Computed values

crystal; symmetry; case; theory; remark; result
Zr6C3N2; C2/m; neutral C vacancy (site 1 of 2), 33-atom cell; OFR2; -; density of states N(E) averaged over approximately EF ± 0.4 eV 0.376 states/eV per atom
Ti3IrRh2; P4/mmm; Nb substituting for Ti (next to 8 Rh and 4 Ti), 1 in 12; r2SCAN+D3(BJ); -; density of states N(E) averaged over approximately EF ± 0.4 eV 0.890 states/eV per atom
cubic Co₂Ta; Fd3̄m, cubic; Pd_Ta, 1 in every 8 substituted; DFT (r2SCAN); -; "density of states N(E) averaged over approximately EF ± 0.4 eV 1.111 states/eV per atom; spin polarisation in the vicinity of the Fermi level -19.22 %; M_tot per cell 20.91 Bohr magnetons; maximum local spin moment 1.439 Bohr magnetons"
Nb4GaTe6Se2; Imm2; neutral Nb-on-Te antisite (site 2 of 3), 26-atom cell; DFT (PBEsol); -; density of states N(E) averaged over approximately EF ± 0.4 eV 0.586 states/eV per atom
In7Al; Fm-3m; Cd substituting for In (next to 12 In), 1 in 28; BLYP; doubtful; density of states N(E) averaged over approximately EF ± 0.4 eV 0.577 states/eV per atom
L12 AuCu₃; Pm3̄m, cubic; -; HISS; -; density of states N(E) averaged over approximately EF ± 0.4 eV 0.224 states/eV per atom
La5PSb4; I4/mmm; neutral Sb vacancy (site 2 of 2), 30-atom cell; DFT (r2SCAN); -; density of states N(E) averaged over approximately EF ± 0.4 eV 0.286 states/eV per atom
rhombohedral GaRu₄Zr₃; R3̄m, rhombohedral; -; hybrid DFT (HSE06); -; density of states N(E) averaged over approximately EF ± 0.4 eV 0.322 states/eV per atom
hexagonal N₃NbTa₂; P6₃/mmc, hexagonal; Sb_Ta, 1 in every 16 substituted; DFT (PBEsol); -; density of states N(E) averaged over approximately EF ± 0.4 eV 0.283 states/eV per atom
orthorhombic Cu₂GeO₆Si; Pmm2, orthorhombic; -; LAK; -; density of states N(E) averaged over approximately EF ± 0.4 eV 0.396 states/eV per atom
Zr3PdCu2Al3; P31m; neutral Cu-on-Al antisite, 27-atom cell; hybrid DFT (HSE06); -; density of states N(E) averaged over approximately EF ± 0.4 eV 0.518 states/eV per atom
tetragonal Rh₃Sc₂Y; P4/mmm, tetragonal; Rh_Y (q = 0), 24-site supercell; hybrid DFT (HSE06); -; density of states N(E) averaged over approximately EF ± 0.4 eV 0.361 states/eV per atom
Sc3Ni8In; P3m1; -; MS0; -; density of states N(E) averaged over approximately EF ± 0.4 eV 0.815 states/eV per atom
MgPd2Cu; P4/mmm; neutral Mg vacancy, 32-atom cell; DFT (PBEsol); -; density of states N(E) averaged over approximately EF ± 0.4 eV 0.330 states/eV per atom
tetragonal Al₆CuTa; P4/mmm, tetragonal; Vac_Cu (q = 0), 32-site supercell; HSE12s; -; density of states N(E) averaged over approximately EF ± 0.4 eV 0.432 states/eV per atom
rhombohedral AlMo₄TiW₂; R3̄m, rhombohedral; Ta_Mo (next to 1 Al, 3 Ti and 4 W), 1 in every 16 substituted; r2SCAN+SOC; -; density of states N(E) averaged over approximately EF ± 0.4 eV 0.758 states/eV per atom
trigonal Mo₂N₄TaW; P3̄m1, trigonal; Vac_Ta (q = 0), 32-site supercell; rMS-RPBEl; -; density of states N(E) averaged over approximately EF ± 0.4 eV 0.369 states/eV per atom
tetragonal Al₂SmZn₂; I4/mmm, tetragonal; -; DFT (PBEsol); not the ground state; "density of states N(E) averaged over approximately EF ± 0.4 eV 1.848 states/eV per atom; spin polarisation in the vicinity of the Fermi level 80.20 %; maximum local spin moment 5.572 Bohr magnetons"
hexagonal AuN₃Zr₄; P6₃/mmc, hexagonal; S_N (site 2 of 2), 1 in every 18 substituted; DFT (PBEsol); -; density of states N(E) averaged over approximately EF ± 0.4 eV 0.434 states/eV per atom
AlCV₂ MAX phase; P6₃/mmc, hexagonal; -; HSEsol; -; density of states N(E) averaged over approximately EF ± 0.4 eV 0.397 states/eV per atom
tetragonal PSnSr₄; P4/mmm, tetragonal; Vac_P (q = 0), 24-site supercell; TM; -; density of states N(E) averaged over approximately EF ± 0.4 eV 0.502 states/eV per atom
Pb; I41/amd; -; PBEsol+SOC; -; density of states N(E) averaged over approximately EF ± 0.4 eV 0.589 states/eV per atom
hexagonal Ge₃Zr₅; P6₃/mcm, hexagonal; -; DFT (r2SCAN); -; density of states N(E) averaged over approximately EF ± 0.4 eV 0.492 states/eV per atom
YbCu4Cd; F-43m; neutral H interstitial, 24-atom cell; hybrid DFT (HSE06); doubtful; density of states N(E) averaged over approximately EF ± 0.4 eV 0.375 states/eV per atom
Sc2V2GeSi; P4mm; -; DFT (PBEsol); -; "density of states N(E) averaged over approximately EF ± 0.4 eV 0.830 states/eV per atom; spin polarisation in the vicinity of the Fermi level 0.36 %; maximum local spin moment 0.153 Bohr magnetons"
monoclinic Au₃Pd₈; C2/m, monoclinic; Li_Au (next to 12 Pd), 1 in every 9 substituted; DFT (r2SCAN); -; density of states N(E) averaged over approximately EF ± 0.4 eV 1.282 states/eV per atom
trigonal O₈U₃; P3̄1m, trigonal; -; TM; doubtful; "density of states N(E) averaged over approximately EF ± 0.4 eV 0.814 states/eV per atom; spin polarisation in the vicinity of the Fermi level 68.64 %"
tetragonal Ag₅InSn; P4/mmm, tetragonal; Sb_Sn, 1 in every 4 substituted; optB88-vdW; -; density of states N(E) averaged over approximately EF ± 0.4 eV 0.342 states/eV per atom
monoclinic Ba₂O₆YZr; C2/m, monoclinic; S_O (5-fold site), 1 in every 18 substituted; OFR2; -; density of states N(E) averaged over approximately EF ± 0.4 eV 0.850 states/eV per atom
monoclinic CrGe₅Ni₁₂; C2/m, monoclinic; closely spaced impurity pair; r2SCAN+rVV10; -; "density of states N(E) averaged over approximately EF ± 0.4 eV 0.645 states/eV per atom; spin polarisation in the vicinity of the Fermi level 11.81 %; M_tot per cell 8.239 Bohr magnetons; maximum local spin moment 2.934 Bohr magnetons; binding energy Eb of the defect pair (negative for attraction) -0.029 eV"
tetragonal Al₂Co₂IrRhTi₂; P4̄m2, tetragonal; -; SOGGA; -; "density of states N(E) averaged over approximately EF ± 0.4 eV 0.566 states/eV per atom; spin polarisation in the vicinity of the Fermi level 32.78 %; maximum local spin moment 0.915 Bohr magnetons"
tetragonal Ge₃Mg₄Sr; P4/mmm, tetragonal; -; rVV10; -; density of states N(E) averaged over approximately EF ± 0.4 eV 0.197 states/eV per atom